## zinc-blende GaSb (F-43m), Cl on Sb's site, charge +2, no free-carrier scattering, 1e20 defects/cm³
r2SCAN + T-matrix and Boltzmann transport results
remark: this method missed its lab check on dopants that give free carriers; the defect's scattering is probably a little low; rough, as an atom is too loosely held to be harmonic
mean phonon-defect scattering rate from the force-constant change alone (0.5 THz): 3.5 ns⁻¹
mean phonon-defect scattering rate from the force-constant change alone (1 THz): 110 ns⁻¹
mean phonon-defect scattering rate from the force-constant change alone (1.5 THz): 51 ns⁻¹
mean phonon-defect scattering rate from the force-constant change alone (2 THz): 55 ns⁻¹
mean phonon-defect scattering rate from the force-constant change alone (3 THz): 55 ns⁻¹

## zinc-blende GeSi, Ir_{Si}, ordered model, charge +1, no free-carrier scattering, 1e20 defects/cm³
PBEsol (partly with r2SCAN force constants) + T-matrix and Boltzmann transport results
remark: the same calculation in r2SCAN missed its lab check on dopants that give free carriers; from a small supercell, whose images affect the defect strongly; the real, disordered material conducts heat much less well
mean phonon-defect scattering rate from the force-constant change alone (0.5 THz): 0.016 ns⁻¹
mean phonon-defect scattering rate from the force-constant change alone (1 THz): 0.25 ns⁻¹
mean phonon-defect scattering rate from the force-constant change alone (1.5 THz): 1.3 ns⁻¹
mean phonon-defect scattering rate from the force-constant change alone (2 THz): 5.9 ns⁻¹
mean phonon-defect scattering rate from the force-constant change alone (3 THz): 49 ns⁻¹
mean phonon-defect scattering rate from the force-constant change alone (4 THz): 57 ns⁻¹